Calculated properties

| crystal | method | remark | d(Mo–N) in the adsorbate [Å] | d(Mo–O) in the adsorbate [Å] |
|---|---|---|---|---|
| MoO(HCl)NCl3/β-Mo2N(001) (mixed Mo/N termination) | rev-vdW-DF2 | some starts fell apart, so it may be short-lived | 2.05 | 1.90 |